First-principles data

Compound  Symmetry  Functional  Cell volume per atom [Å^3/atom]
CrSi$_{8}$As$_{7}$S$_{8}$  P1, no. 1  r2SCAN+rVV10  22.0